First-principles data

NaTl<sub>2</sub>Cr<sub>3</sub>F<sub>12</sub> in C2/m | r2SCAN+U shifted to the HSE06 gap | direct absorption onset at α = 1 μm⁻¹ 5.53 eV | calculated offset of the absorption onset above the band gap 0.66 eV | direct absorption onset at α = 10 μm⁻¹ 6.66 eV | α<sub>dir</sub>(589 nm) 0.00 per μm | photovoltaic efficiency limit of a 0.5 μm film from direct optical transitions 0.0 %
Cs4NiP2S8 in P-1 | r2SCAN+rVV10 shifted to the HSE06 gap | direct absorption onset at α = 1 μm⁻¹ 3.21 eV | calculated offset of the absorption onset above the band gap 0.09 eV | direct absorption onset at α = 10 μm⁻¹ 4.67 eV | α<sub>dir</sub>(589 nm) 0.00 per μm | photovoltaic efficiency limit of a 0.5 μm film from direct optical transitions 1.0 %